crystal, symmetry, case, functional, calculated band gap [eV]
zirconium orthogermanate, Cmmm, -2.25% uniaxial strain along [100], HSE06 hybrid DFT, 3.2
disodium hexasulfide, Imm2, -, r2SCAN meta-GGA, 0.0